Task: estimate the GGA-PBEsol result for ordered Si0.5Ge0.375Sn0.125 in P3m1, trigonal.
Answer: DOS within ~0.2 eV of EF 0.085 states/eV per atom

Q: What does HSE give for a sheet of GeSnS2Se2?
A: The E_vac − E_CBM is 5.32 eV.

Q: What does PET-MAD-S 1.6+D3(BJ) (machine-learned potential) give for TiCl4 in P2/c, monoclinic (ε_biax = -2.4% in the (001) plane, all other strains zero)?
A: The strain energy per atom is 3.069 meV/atom and the mean in-plane stress σ∥ (positive = tensile) is -0.921 GPa.

Q: What does r²SCAN give for MoRh9 in P-6m2, hexagonal?
A: The E_f is -0.01 eV/atom.

Q: What does SevenNet-0 (machine-learned potential) give for TaNb2TiCo8 in P3m1, trigonal (remark: without LO-TO splitting)?
A: The ω_max(Γ) is 321 cm⁻¹.

Task: estimate the GGA-PBE result for HfTiN in Cmmm, orthorhombic (ε_[010] = -2.4%, uniaxial).
Answer: volume 13.8 Å³ per atom

Task: estimate the rigid-ion Morse (force field) result for ordered Mg0.5Zn0.5O in Pm, monoclinic (under biaxial strain of -2.25% in the (001) plane).
Answer: strain energy per atom 4.731 meV/atom and mean in-plane stress σ∥ (positive = tensile) -2.755 GPa

Q: What does SCAN give for CaCdO2 in P4/mmm, tetragonal?
A: The DOS within ~0.2 eV of EF is 0.067 states/eV per atom.

Q: What does PBE+D3(BJ) give for TaMoS4 in P-6m2, hexagonal (under biaxial strain of -2% in the (0001) plane)?
A: The cell length a is 3.163 Å, the lattice parameter c is 12.06 Å, the theoretical density is 6.440 g cm⁻³, the ⟨dNN⟩ is 2.420 Å, the d_min(Ta–first shell) is 2.439 Å and the d_max from Ta to its first coordination shell is 2.439 Å.

Task: estimate the GGA-PBEsol result for ordered Cs0.75Rb1.25O in R3m, rhombohedral.
Answer: theoretical density 3.805 g cm⁻³, ⟨dNN⟩ 2.746 Å, cell length a 8.292 Å and lattice parameter c 19.57 Å

Q: What does GFN1-xTB (tight binding) give for SnSi5 in P3m1 (on the lattice of GeSi5)?
A: The elastic tensor component C44 is 25.41 GPa.

Task: estimate the GGA-PBE result for Ni7Au in P4/mmm, tetragonal.
Answer: magnetization M 0.53 μ_B/atom

Task: estimate the GGA-PBEsol result for ordered Cd0.5Zn0.5S in P3m1, trigonal.
Answer: static dielectric constant κ 9.4

Task: estimate the r²SCAN result for Hf4Pt7Ge6 in Im-3m (remark: doubtful: it includes the strain energy of another functional's geometry).
Answer: E_f -0.66 eV/atom

Q: What does GGA-PBE give for InGa4AlN6 in Cm, monoclinic?
A: The electron band mass is 0.14 m_0.

Q: What does GGA-PBEsol give for Au4BN2Cl in P4/mmm (on the lattice of Ag4BN2Cl)?
A: The calculated band gap is 0.00 eV.

Q: What does r²SCAN give for a nanosheet of ordered W0.5Mo0.5O3 (isotropic in-plane strain of +1.5%) (remark: doubtful)?
A: The ionization potential is 9.18 eV.

Task: estimate the MACE-MPA-0 (machine-learned potential) result for MgSiAs2 in R-3m, rhombohedral (under biaxial strain of +1% in the (0001) plane) (remark: without LO-TO splitting).
Answer: ω_max(Γ) 279 cm⁻¹

Task: estimate the DFT-LDA result for half-Heusler TiFeSb.
Answer: DOS within ~0.2 eV of EF 1.522 states/eV per atom, average Fermi velocity 1.868 10⁵ m/s, spin polarization P close to the Fermi level -29.09 % and maximum atom-resolved spin moment 0.437 μ_B

Task: estimate the LDA (VWN) result for MoSSe in P-6m2, hexagonal (uniaxially strained by -2.4% along [1-100], zero transverse strain).
Answer: calculated smallest direct gap 1.053 eV

Q: What does CHGNet 0.3.0 (machine-learned potential) give for TiNi4Al in F-43m, cubic (under biaxial strain of -2.4% in the (001) plane)?
A: The strain energy per atom is 8.411 meV/atom and the mean in-plane stress σ∥ (positive = tensile) is -4.781 GPa.

Q: What does DFT-LDA give for Li2TaSbO6 in R-3, rhombohedral?
A: The directional harmonic mean hole mass ⟨1/mh*⟩⁻¹ is 2.165 m_0.

Task: estimate the GGA-PBEsol result for NbWO4 in Cmmm, orthorhombic (ε_[010] = +1.6%, uniaxial).
Answer: d_max from Nb to its first coordination shell 2.062 Å and mean ε_trans -0.278 %

Task: estimate the GGA-PBEsol result for ordered In0.2Ga0.8As in I-4m2, tetragonal.
Answer: cell length a 4.060 Å, lattice parameter c 28.79 Å, theoretical density 5.375 g cm⁻³, ⟨dNN⟩ 2.475 Å, d_min(In–first shell) 2.600 Å and d_max from In to its first coordination shell 2.600 Å